Calculated properties

We ran rev-vdW-DF2//r²SCAN+rVV10 on the reaction [C4H10O3P]* + Ru(tmm)(CO)3 → [C4H10O3P]Ru(tmm)(CO)2* + CO (Ru(tmm)(CO)3 = tricarbonyl(trimethylenemethane)ruthenium) at a full inhibitor layer of butylphosphonic acid (bound by BuPO3H2 + OH* → PC4H10O3* + H2O; 3.4 per nm²) on amorphous SiO2 with 4.1 OH per nm² (1.45 nm² cell) (remark: not checked against measurements; an unconfirmed saddle; one patch of a glass that a learned potential made; the slab has a lower form) and found that its E$_{TS}$ relative to the separated reactants is 1.30 eV and its surface reaction barrier starting from the adsorbed state is 1.95 eV.